Calculated properties

| Crystal | System | Theory | Remark | Initial-state In 1s binding-energy shift (relative to its element's mean in the defect-free film) [eV] | Initial-state In 1s binding-energy shift (relative to the same atom without the defect) [eV] |
|---|---|---|---|---|---|
| amorphous InGaZnO4 of low density (5.24 g/cm³) | In atom (bonded to 5 O; 3.09 Å from the defect) at interstitial H (charge -1; as a hydroxyl; nearest metals In at 2.5 Å, In at 2.7 Å, Zn at 2.8 Å, In at 2.8 Å and In at 3.1 Å) | r2SCAN | not checked against measurements; a learned potential made the glass; metals trap two of the electrons, and in HSE06 such forms are almost never as stable as charge +1; includes a lasting rearrangement of the glass; without the cell's charged background, about 0.2 eV higher per unit of positive charge; with the core hole its sign may differ | 0.65 | 0.07 |